In3AlGa2P6 [No. 8]; PBEsol; bulk modulus B0 75 GPa
Sc8InS4 [No. 87]; PET-OMat-S (machine-learned potential); frequency of the lowest Γ-point optical mode (negative values denote imaginary frequencies) 20.21 1/cm